{"formula": "Ag₁₄GaSn", "sg": "Amm2, no. 38", "case": "neutral Ag interstitial (Agᵢ), 32-atom host supercell, chemical potentials taken from the elemental phases", "xc": "HSE06", "remark": "doubtful: it includes the strain energy of another functional's geometry", "formation energy [eV]": 2.16}
{"formula": "Ta₂NbV₃N₆", "sg": "P-6, no. 174", "case": "neutral antisite vanadium on the Ta sublattice (site 2 of 2), 36-atom host supercell, chemical potentials taken from the elemental phases", "xc": "r2SCAN+D3(BJ)-ATM", "formation energy [eV]": 0.70}
{"formula": "LiGaO₂", "sg": "I-42d, no. 122", "case": "neutral vacancy on the O sublattice (V_O), 32-atom host supercell, chemical potentials taken from the elemental phases", "xc": "LDA", "remark": "doubtful: it includes the strain energy of another functional's geometry", "formation energy [eV]": 4.38}
{"formula": "CaSb₂F₁₂", "sg": "C2, no. 5", "case": "neutral interstitial O atom (Oᵢ), 45-atom host supercell, chemical potentials taken from the elemental phases", "xc": "rVV10", "formation energy [eV]": 2.24}
{"formula": "BaCoSe2O8", "sg": "R-3", "case": "neutral O vacancy (4-fold site), 36-atom cell, from the pure elements", "xc": "HSE06", "remark": "doubtful: it includes the strain energy of another functional's geometry", "formation energy [eV]": 1.35}
{"formula": "Sc₆ZrS₈", "sg": "Fm-3m, no. 225", "case": "neutral antisite Zr on the Sc sublattice (Zr_Sc), 30-atom host supercell, chemical potentials taken from the elemental phases", "xc": "GGA-PBEsol", "formation energy [eV]": 0.84}
{"formula": "SrCu₃O₄", "sg": "Pm-3n, no. 223", "case": "neutral interstitial F atom (Fᵢ), 32-atom host supercell, chemical potentials taken from the elemental phases", "xc": "vdW-DF-cx", "remark": "doubtful: it includes the strain energy of another functional's geometry", "formation energy [eV]": -0.50}
{"formula": "InSbTe2", "sg": "P4/mmm", "case": "neutral Sb-on-In antisite, 32-atom cell, from the pure elements", "xc": "LDA", "remark": "doubtful", "formation energy [eV]": 0.84}
{"formula": "TaIrCo6", "sg": "P4/mmm", "case": "neutral Ir-on-Ta antisite, 32-atom cell, from the pure elements", "xc": "GGA-PBEsol", "formation energy [eV]": 1.25}
{"formula": "NiPS", "sg": "Pca2₁, no. 29", "case": "neutral vacancy on the Ni sublattice (V_Ni), 24-atom host supercell, chemical potentials taken from the elemental phases", "xc": "BLYP", "remark": "doubtful: it includes the strain energy of another functional's geometry", "formation energy [eV]": 1.77}
{"formula": "YTi₂Rh₂", "sg": "I4/mmm, no. 139", "case": "neutral interstitial H atom (Hᵢ), 25-atom host supercell, chemical potentials taken from the elemental phases", "xc": "r2SCAN+D3(BJ)+SOC", "remark": "doubtful: it includes the strain energy of another functional's geometry", "formation energy [eV]": -0.25}
{"formula": "Ge₂BiGaTe₅", "sg": "R3m, no. 160", "case": "neutral vacancy on the Bi sublattice (V_Bi), 36-atom host supercell, chemical potentials taken from the elemental phases", "xc": "rVV10", "remark": "doubtful", "formation energy [eV]": 1.66}